Computed values

InGaZnO4 (amorphous), O atom (neighbours Zn at 1.89 Å (which has 4 O), In at 2.14 Å (6 O), Zn at 2.20 Å (5 O), In at 2.21 Å (6 O)), defect-free, quenched sample 3, 1 eV broadening, energy scale calibrated to ZnO's measured peak / r2SCAN with a full core hole (remark: such values missed their lab check; a learned potential made the glass) / onset energy of the oxygen K-edge NEXAFS spectrum at the 0.25 Mb level 531.73 eV / intensity-weighted mean energy of the O K-edge absorption (528–548 eV) 538.35 eV / energy of the 1st of 4 peaks in the oxygen K-edge X-ray absorption spectrum 533.9 eV / position of the 2nd of 4 oxygen K-edge absorption peaks 536.4 eV / O K-edge XANES peak position (peak 3 of 4) 538.2 eV / O K-edge XAS peak position (4th of 4 peaks) 540.8 eV